First-principles data

When the lithium–silicon complex (LiGa–SiGa) in β-gallium sesquioxide (charge state -1, on 4-fold and 6-fold coordinated Ga sites, C1 symmetry) is calculated with HSE06 at r2SCAN's lattice, the average distance between the defect Si atom and 4 neighboring O atoms is 1.644 Å.